DFT-r2SCAN run on GaAs, Nb_{Ga}, charge +1, 1 unpaired electron (remark: sensitive to a small gap between the defect's levels) finished: stretching force constant between Nb and As (the 4 nearest As) = 8.7 eV/Å²